First-principles data

| formula | symmetry | system | theory | remark | result |
|---|---|---|---|---|---|
| Ga$_{2}$B$_{4}$N$_{5}$As | P3m1, trigonal | at a pressure of 1 GPa | PBE+D3(BJ) | - | density of states within about 0.4 eV of the Fermi energy 0.189 states/eV per atom |
| TaWS2Se2 | P3m1 | +2.4% uniaxial strain along [1-100], other dimensions held | PBE+D3(BJ) | doubtful: the average over energy may be far from the value at the Fermi level itself, and can even change the other way | density of states within about 0.4 eV of the Fermi energy 0.347 states/eV per atom |
| Nb$_{3}$WO$_{8}$ | Cmmm, orthorhombic | at a pressure of 3 GPa | rSCAN | - | density of states within about 0.4 eV of the Fermi energy 0.409 states/eV per atom |
| TaWMo$_{2}$Se$_{8}$ | P$\bar{6}$m2, hexagonal | -1.5% biaxial (11$\bar{2}$0) strain at constant perpendicular cell length | GFN1-xTB (tight binding) | - | density of states within about 0.4 eV of the Fermi energy 0.285 states/eV per atom |
| MoNbTi$_{2}$O$_{8}$ | C2/m, monoclinic | biaxially strained by -3% in the (010) plane | GGA-PBE | - | density of states within about 0.4 eV of the Fermi energy 0.391 states/eV per atom; spin polarization near E$_{F}$ 27.74 %; largest single-site spin moment (m$_{max}$) 1.460 Bohr magnetons |
| orthorhombic Tl$_{2}$Ba$_{2}$CuO$_{6}$ | Cmce, orthorhombic | biaxially strained by -1.6% in the (001) plane | GGA-PBE | - | density of states within about 0.4 eV of the Fermi energy 0.140 states/eV per atom; strain energy per atom 4.090 meV per atom |
| IrCu4Al7 | Pmmm | - | r²SCAN | - | density of states within about 0.4 eV of the Fermi energy 0.304 states/eV per atom |
| WReS$_{4}$ | P2$_{1}$/m, monoclinic | at a pressure of 6 GPa | vdW-DF-cx | - | density of states within about 0.4 eV of the Fermi energy 0.279 states/eV per atom |
| Mn2PBr | P-6m2 | on the lattice of Cu2PBr | GGA-PBE | - | density of states within about 0.4 eV of the Fermi energy 0.693 states/eV per atom; spin polarization near E$_{F}$ -42.01 %; largest single-site spin moment (m$_{max}$) 4.222 Bohr magnetons |
| LaRu$_{4}$P$_{12}$ | Im$\bar{3}$, cubic | -1% uniaxial deformation along [001] | GGA-PBEsol | - | density of states within about 0.4 eV of the Fermi energy 0.201 states/eV per atom; strain energy per atom 1.212 meV per atom; applied uniaxial stress (σ > 0 for tension) -2.593 GPa |
| HfZrAs$_{4}$ | Pmn2$_{1}$, orthorhombic | biaxially strained by -1.5% in the (100) plane | LDA | - | density of states within about 0.4 eV of the Fermi energy 0.173 states/eV per atom; strain energy per atom 6.730 meV per atom; average in-plane normal stress (+ tensile, − compressive) -3.837 GPa |
| ZrTiGe$_{2}$Se$_{8}$ | Immm, orthorhombic | - | GGA-PBE | - | density of states within about 0.4 eV of the Fermi energy 0.447 states/eV per atom |